Simulation summary

atomic Cl adsorbed on GaN(0001), with H on three in four of the top Ga atoms, 0.95 adsorbates per nm²; r²SCAN+rVV10 (remark: a self-trapped state could be lower; the gap nearly closes, so it's sensitive to the cell and method; the slab has an unscreened polarization field; at best metastable, as a reacted form is lower in r2SCAN+rVV10); surface preparation energy (distortion to the adsorption geometry) 0.67 eV; adsorbate-surface interaction energy relative to the deformed fragments -2.60 eV; nonlocal vdW term of the adsorption energy -0.15 eV; ΔE_ZPE on adsorption 0.03 eV; highest harmonic vibrational frequency of the adsorbate 383 1/cm
a-Si3N4 with 4.3 NH2/nm² and 4.3 NH/nm², reaction N-H* + Ru(acac)3 → N-Ru(acac)2* + Hacac (Ru(acac)3 = tris(acetylacetonato)ruthenium) at a full inhibitor layer of acetic acid (bound by AcOH + NH2* → C2H3O2* + NH3; 4.3 per nm²), less one molecule per cell,, 1.16 nm² supercell; rev-vdW-DF2//r²SCAN+rVV10 (remark: not checked against measurements; its edge-sharing tetrahedra may be unusually reactive; one patch of a glass that a learned potential made; the slab has a lower form); ΔE_rxn (separated reactants → separated products) 0.86 eV
pair of neutral Be and As atoms in vacuum, lowest electronic state found, relative to the separated-atom limit; scalar-relativistic PBE0 (remark: not checked against measurements); interatomic potential at 0.1 Å 9244.3 eV; interatomic potential at 0.125 Å 6417.0 eV; interatomic potential at 0.15 Å 4645.0 eV; interatomic potential at 0.2 Å 2640.8 eV; interatomic potential at 0.25 Å 1638.4 eV; interatomic potential at 0.3 Å 1094.0 eV
cyclo[CH(Si)CHCHCHCH] adsorbed on Sc/Si-terminated ScSi(010) (axes c < a < b); r²SCAN+rVV10//rev-vdW-DF2 (remark: the same calculation in rev-vdW-DF2 missed its lab check; some starts fell apart, so it may be short-lived); formation energy referenced to gas-phase SiH4, CH4 and H2 5.49 eV